DFT results

trigonal Zr3TaC2 (zirconium tantalum carbide) (P-3m1) by r²SCAN => electronic DOS in a window of about ±0.4 eV centered on the Fermi energy 0.696 states/eV per atom, c11 323.5 GPa, c12 61.59 GPa, c13 62.24 GPa, c33 267.7 GPa, c44 3.20 GPa
tetragonal intermetallic MoPt9In2 (P4/mmm), V_Pt^{×} center (site 3 of 4), 24-atom cell by GGA-PBEsol => electronic DOS in a window of about ±0.4 eV centered on the Fermi energy 0.636 states/eV per atom
rhombohedral intermetallic Sr2IrZn (R3m), V_Ir^{×} center, 28-atom cell by r²SCAN => electronic DOS in a window of about ±0.4 eV centered on the Fermi energy 0.576 states/eV per atom
triclinic SnGe13 (tin germanide) (P1), Sn_i^{×} center, 28-atom cell by optB88-vdW (remark: doubtful: a label or description may not fit the structure that was computed) => electronic DOS in a window of about ±0.4 eV centered on the Fermi energy 0.153 states/eV per atom
rhombohedral MgNi2AsO6 (R3), Mg_i^{×} center, 40-atom cell by GGA-PBEsol => electronic DOS in a window of about ±0.4 eV centered on the Fermi energy 0.225 states/eV per atom, spin polarization near E_F 70.69 %, total spin moment m_s of the cell 14 Bohr magnetons, largest atomic spin magnetic moment 1.383 Bohr magnetons
BaAu2SnSb (I-4m2), neutral Sn vacancy, 25-atom cell by r²SCAN => electronic DOS in a window of about ±0.4 eV centered on the Fermi energy 0.369 states/eV per atom
hexagonal intermetallic CaPtGa (P-6m2), Pt_Ga^{×} center, 36-atom cell by GGA-PBEsol => electronic DOS in a window of about ±0.4 eV centered on the Fermi energy 0.525 states/eV per atom
LaRhPdSi2 (I-4m2), neutral Pd vacancy, 25-atom cell by GGA-PBEsol => electronic DOS in a window of about ±0.4 eV centered on the Fermi energy 0.667 states/eV per atom
monoclinic Ti6PtNiSi8 (titanium platinum nickel silicide) (Pm), V_Ti^{×} center (site 3 of 6), 32-atom cell by rev-vdW-DF2 => electronic DOS in a window of about ±0.4 eV centered on the Fermi energy 0.609 states/eV per atom
tetragonal SrMoNiP2 (strontium molybdenum nickel phosphide) (I-4m2), V_Sr^{×} center, 25-atom cell by r2SCAN+rVV10+SOC => electronic DOS in a window of about ±0.4 eV centered on the Fermi energy 0.502 states/eV per atom
hexagonal GeSi2C2Sn (P6_3mc), Sn_Ge^{×} center, 36-atom cell by HISS => electronic DOS in a window of about ±0.4 eV centered on the Fermi energy 0.091 states/eV per atom
trigonal intermetallic Mg2Pd4In3 (P-3m1) by r2SCAN+rVV10 => electronic DOS in a window of about ±0.4 eV centered on the Fermi energy 0.352 states/eV per atom
tetragonal Sc5SbTe4 (I4/m), Br_Te center, 1 in 12 by LDA => electronic DOS in a window of about ±0.4 eV centered on the Fermi energy 0.774 states/eV per atom
trigonal intermetallic Rh2Cu (P-3m1) by optPBE-vdW => electronic DOS in a window of about ±0.4 eV centered on the Fermi energy 1.210 states/eV per atom
hexagonal intermetallic Ti2FeAl3 (P6_3/mmc), Mn_Fe center, 16.7% Mn by GGA-PBEsol => electronic DOS in a window of about ±0.4 eV centered on the Fermi energy 0.993 states/eV per atom
monoclinic Mg2Co2Ge (magnesium cobalt germanide) (C2/m), As_Ge center, 1 in 6 by MS-PBEl => electronic DOS in a window of about ±0.4 eV centered on the Fermi energy 0.576 states/eV per atom, spin polarization near E_F -4.68 %
monoclinic Zr4SiC2 (P2_1/m) by GGA-PBEsol => electronic DOS in a window of about ±0.4 eV centered on the Fermi energy 0.494 states/eV per atom
hexagonal intermetallic Ir3Zn (P-6m2), V_Zn^{×} center, 36-atom cell by r²SCAN => electronic DOS in a window of about ±0.4 eV centered on the Fermi energy 0.976 states/eV per atom
trigonal intermetallic Y3Cu2In3 (P31m), V_In^{×} center, 24-atom cell by GGA-PBEsol => electronic DOS in a window of about ±0.4 eV centered on the Fermi energy 0.692 states/eV per atom
orthorhombic Nb4SiC2 (Cmcm), V_Nb^{×} center (4-fold site), 42-atom cell by GGA-PBEsol => electronic DOS in a window of about ±0.4 eV centered on the Fermi energy 0.396 states/eV per atom
cubic intermetallic HfRuRhIn (F-43m), V_Hf^{×} center, 32-atom cell by HSE => electronic DOS in a window of about ±0.4 eV centered on the Fermi energy 0.279 states/eV per atom
rhombohedral intermetallic Ta3Mo2 (R-3m), vanadium substitutional on Ta (next to 7 Mo and 7 Ta), 1 in 21 by r2SCAN+D3(BJ)-ATM => electronic DOS in a window of about ±0.4 eV centered on the Fermi energy 0.739 states/eV per atom
tetragonal intermetallic HfPd2In (P4/mmm), Mg_In center, under +1.6% of biaxial strain in the (001) plane (on the ordered crystal's own axes), 1 in 8 by SOGGA11 => electronic DOS in a window of about ±0.4 eV centered on the Fermi energy 0.521 states/eV per atom
tetragonal intermetallic CoPt9Cu2 (P4/mmm) by r²SCAN => electronic DOS in a window of about ±0.4 eV centered on the Fermi energy 0.821 states/eV per atom, spin polarization near E_F -8.74 %, largest atomic spin magnetic moment 2.309 Bohr magnetons
hexagonal intermetallic Zr5InPb3 (P6_3/mcm), Sc_Zr center (7-fold site), 1 in 20 by HSE => electronic DOS in a window of about ±0.4 eV centered on the Fermi energy 0.545 states/eV per atom
rhombohedral Pd2Te3 (palladium telluride) (R-3c), S_Te center, 1 in 18 by optB88-vdW => electronic DOS in a window of about ±0.4 eV centered on the Fermi energy 0.536 states/eV per atom
tetragonal Ba2NiSbO6 (I4/mmm), Sr_Ba center, 1 in 6 by r²SCAN => electronic DOS in a window of about ±0.4 eV centered on the Fermi energy 0.174 states/eV per atom
tetragonal Cu3SbSe4 (I-42m), Na_Cu center (site 2 of 2), 1 in 12 by GGA-PBEsol => electronic DOS in a window of about ±0.4 eV centered on the Fermi energy 0.397 states/eV per atom
cubic intermetallic ScWCr4 (F-43m), V_Cr^{×} center, 24-atom cell by LDA => electronic DOS in a window of about ±0.4 eV centered on the Fermi energy 0.883 states/eV per atom
TaNbN2 (P3m1) by HSE => electronic DOS in a window of about ±0.4 eV centered on the Fermi energy 0.141 states/eV per atom
tetragonal intermetallic NbV2Mo (P4/mmm) by GAM => electronic DOS in a window of about ±0.4 eV centered on the Fermi energy 1.334 states/eV per atom
tetragonal intermetallic Ca2Zn3 (P4/mbm), Na_Ca center, 1 in 12 by r²SCAN => electronic DOS in a window of about ±0.4 eV centered on the Fermi energy 0.500 states/eV per atom